Task: estimate the CHGNet 0.3.0 (machine-learned potential) result for a 2D form of ZrSnN<sub>2</sub>Cl<sub>2</sub> (in-plane ε<sub>xx</sub> = ε<sub>yy</sub> = +2%).
Answer: energy relative to the unstrained cell 5.793 meV/atom and mean in-plane stress, positive in tension 2.372 N/m